Within r2SCAN+rVV10, a free-standing (100) film of 6 cation layers cut from β (C2/m) Ga2O3 (indexed on a 12.2 × 3.0 × 5.8 Å cell, 2×1 cell, bare, doped with 2 Zn for Ga and 1 O vacancy per 35 Å² cell, dopants in the middle layers) (remark: not checked against measurements) is found to have a solution energy (taking up wurtzite ZnO and giving off β-Ga2O3) of 0.909 eV per Zn and a magnitude of the change in the vacuum-level step ΔE_vac due to doping of 0.12 eV.